{"compound": "SrAu₃ (112̄0) surface", "space_group": "R3̄m, #166", "system": "7.0-Å-thick slab", "method": "vdW-DF3-opt1", "mean density of states in a window of roughly ±0.2 eV centred on EF [states/eV per atom]": 0.264}
{"compound": "beta-quartz germanium(IV) oxide", "method": "MACE-MPA-0+D3(BJ) (machine-learned potential)", "formation energy [eV per atom]": -1.7, "experiment": "GeO2 (phase not stated): formation enthalpy -580 kJ/mol, or -2 eV/atom (298 K)"}